Simulation summary

* a free-standing (011) film of 8 cation layers cut from polar orthorhombic (Pca21) HfO2, polar axis c, with 4 H2O taken up on each face per 37 Å² cell: one-shot HSE06 on r2SCAN+rVV10 orbitals and geometries (remark: not checked against measurements; the bare film is only metastable; some molecules are loosely bound and turn easily; sensitive to the arrangement of H) change in ionization potential relative to the bare film (from the bulk VBM, averaged over both surfaces) -0.12 eV